| crystal | space group | theory | ΔH_f [eV atom⁻¹] |
|---|---|---|---|
| Sc₅Ir₄Pd | No. 123 | DFT-r2SCAN | -1.08 |
| BaMn₂AmO₅ | No. 123 | r2SCAN+U | -2.68 |